Crystal & System & Theory & Remark & Result \\
\hline
additional rhodium atom in the amorphous MgAl$_{2}$O$_{4}$ matrix & charge state 0, averaged over cells & r²SCAN & a learned potential made the glass & QTAIM charge of Rh at the transition state of migration -0.25 e; saddle-point net spin moment for migration 1 μB; Rh nearest-neighbor distance at the top of the migration barrier 2.02 Å; transition-state strain energy of the glass matrix for migration 3.75 eV \\
additional rhodium atom in the amorphous LaAlO$_{3}$ matrix & defect charge -1, energetically preferred site of each cell, arithmetic mean over cells & r²SCAN & a learned potential made the glass & Bader charge of Rh -0.63 e; total magnetisation 0.0 μB \\